Simulation summary

PET-MAD-S 1.6 (machine-learned potential) predicts that Cd4SeSPo2 (Aem2, no. 39) has a transverse speed of sound in a polycrystal of 1.459 km/s and an elastic Debye temperature of 153.8 K. r2SCAN predicts that CoNi2In3 (P4/mmm) has a transverse speed of sound in a polycrystal of 2.336 km/s and an elastic Debye temperature of 314.0 K. PBEsol gives Cu3BrI2 (Imm2, no. 44) a transverse speed of sound in a polycrystal of 1.615 km/s and an elastic Debye temperature of 185.7 K. HSE06 gives CoTaSc2 (Imm2, no. 44) a transverse speed of sound in a polycrystal of 2.997 km/s and an elastic Debye temperature of 376.6 K. r2SCAN gives MnAl6Sn2 (P-62m) a transverse speed of sound in a polycrystal of 2.625 km/s and an elastic Debye temperature of 330.7 K. PBEsol predicts that Zn3Ga2RuLa3 (P-62m, no. 189) (remark: doubtful) has a transverse speed of sound in a polycrystal of 1.990 km/s. PBEsol predicts that CuGdMg2 (I4/mmm, no. 139) (lattice parameters set to Mg2GdAg values) has a transverse speed of sound in a polycrystal of 1.457 km/s and an elastic Debye temperature of 176.3 K. PET-OMat-S (machine-learned potential) predicts that BaOsFeO6 (P-31m) has a transverse speed of sound in a polycrystal of 2.098 km/s and an elastic Debye temperature of 282.1 K. r2SCAN gives Al4CoIr2 (P4/mmm, no. 123) a transverse speed of sound in a polycrystal of 2.870 km/s and an elastic Debye temperature of 393.4 K. r2SCAN predicts that PdS5 (C2/m) (remark: doubtful: it relaxed to a cell whose proportions differ from the given one's by over 8%) has a transverse speed of sound in a polycrystal of 2.096 km/s and an elastic Debye temperature of 251.7 K. MACE-MPA-0 (machine-learned potential) gives Ni2PtPdSi4 (P1, no. 1) (ordered, space group P1, 67% unlike pairs) a transverse speed of sound in a polycrystal of 2.931 km/s and an elastic Debye temperature of 409.8 K. PET-OMat-S (machine-learned potential) gives FePdSe4 (P-1) a transverse speed of sound in a polycrystal of 2.550 km/s and an elastic Debye temperature of 321.6 K. r2SCAN gives Cr6AlSi (P4/mmm) (remark: doubtful) a transverse speed of sound in a polycrystal of 3.964 km/s and an elastic Debye temperature of 557.3 K. MACE-MPA-0 (machine-learned potential) predicts that NiPtRu4 (Cm, no. 8) (ordered, space group Cm, 50% unlike pairs) has a transverse speed of sound in a polycrystal of 3.304 km/s and an elastic Debye temperature of 459.3 K. PBEsol gives YbCs2BrCl3 (Cmme, no. 67) a transverse speed of sound in a polycrystal of 1.444 km/s and an elastic Debye temperature of 146.2 K. PBEsol gives ScYLi2Te4 (P2/m, no. 10) a transverse speed of sound in a polycrystal of 2.128 km/s and an elastic Debye temperature of 236.6 K. HSE06 predicts that NiCrSb2 (P63/mmc) (remark: not the ground state) has a transverse speed of sound in a polycrystal of 1.786 km/s and an elastic Debye temperature of 218.7 K. PET-MAD-S 1.6 (machine-learned potential) predicts that Hf3WS4Se4 (Cc, no. 9) has a transverse speed of sound in a polycrystal of 1.927 km/s and an elastic Debye temperature of 223.8 K. PBEsol gives MnZnGe (P4/nmm, no. 129) (remark: not the ground state) a transverse speed of sound in a polycrystal of 2.647 km/s and an elastic Debye temperature of 364.9 K. SevenNet-0+D3(BJ) (machine-learned potential) predicts that Ca2Cs2H2Cl3F (Cmcm, no. 63) has a transverse speed of sound in a polycrystal of 2.275 km/s and an elastic Debye temperature of 256.3 K. PBEsol predicts that CrRh6Pt (P4/mmm) has a transverse speed of sound in a polycrystal of 3.505 km/s and an elastic Debye temperature of 487.6 K. HSE06 predicts that CsRbLi2Cd2Te4 (C222) has a transverse speed of sound in a polycrystal of 1.460 km/s and an elastic Debye temperature of 149.6 K. PET-OMAD-S (machine-learned potential) predicts that SnCdAg2SSe3 (Amm2, no. 38) has a transverse speed of sound in a polycrystal of 1.407 km/s and an elastic Debye temperature of 159.1 K. SevenNet-l3i5 (machine-learned potential) predicts that BiInF6 (P3) (remark: doubtful: it relaxed to a cell whose proportions differ from the given one's by over 8%) has a transverse speed of sound in a polycrystal of 1.759 km/s and an elastic Debye temperature of 214.2 K.